* Li2CdSiSe4 in I-4, -0.8% uniaxial strain along [100]: r2SCAN meta-GGA total energy per atom referenced to zero strain 0.144 meV atom⁻¹, tension-positive uniaxial stress -0.236 GPa
* Cu<sub>2</sub>ZnSiS<sub>2</sub>Se<sub>2</sub> in Fmm2, (001)-plane biaxial strain: -3%, cell clamped out of plane: HSE06 hybrid DFT (remark: doubtful: two programs disagree under PBEsol) total energy per atom referenced to zero strain 19.39 meV atom⁻¹
* zinc-blende MgSe in F-43m, -0.75% biaxial strain in the (110) plane: PET-MAD-S 1.6 (machine-learned potential) total energy per atom referenced to zero strain 0.861 meV atom⁻¹, average in-plane stress (tensile positive) -0.647 GPa
* Mg<sub>2</sub>SeTe in R3m, -1.2% (0001) biaxial strain: r2SCAN meta-GGA total energy per atom referenced to zero strain 2.180 meV atom⁻¹, average in-plane stress (tensile positive) -0.976 GPa
* TiPd<sub>2</sub> in I4/mmm, +3% uniaxial strain parallel to [100]: DFT (PBEsol) (remark: doubtful) total energy per atom referenced to zero strain -6.877 meV atom⁻¹
* GeSi<sub>2</sub> in Imma, -2% (001) biaxial strain: GFN1-xTB (tight binding) total energy per atom referenced to zero strain 7.475 meV atom⁻¹, average in-plane stress (tensile positive) -2.689 GPa
* CdMgZnSSe<sub>2</sub> in Cc, +0.75% uniaxial strain parallel to [010]: r2SCAN meta-GGA total energy per atom referenced to zero strain 0.252 meV atom⁻¹, tension-positive uniaxial stress 0.433 GPa
* InGaSSe in R3m, -2% (0001) biaxial strain: vdW-DF3-opt1 total energy per atom referenced to zero strain 6.812 meV atom⁻¹, average in-plane stress (tensile positive) -2.134 GPa
* Zn<sub>3</sub>MoO<sub>6</sub> in R3, (0001)-plane biaxial strain: +2%, cell clamped out of plane: PET-MAD-S 1.6 (machine-learned potential) total energy per atom referenced to zero strain 5.730 meV atom⁻¹, average in-plane stress (tensile positive) 3.691 GPa
* YScAlN<sub>3</sub> in P3m1, +2.4% uniaxial strain parallel to [1-100]: r2SCAN meta-GGA total energy per atom referenced to zero strain 4.909 meV atom⁻¹, tension-positive uniaxial stress 5.671 GPa
* GaAl2PSb2 in P3m1, +3.6% biaxial strain in the (0001) plane: PET-OMAD-S (machine-learned potential) total energy per atom referenced to zero strain 22.57 meV atom⁻¹, average in-plane stress (tensile positive) 3.667 GPa
* wurtzite ZnTe in P63mc, +2% biaxial strain in the (11-20) plane: PBEsol+D3(BJ) total energy per atom referenced to zero strain 6.115 meV atom⁻¹, average in-plane stress (tensile positive) 1.773 GPa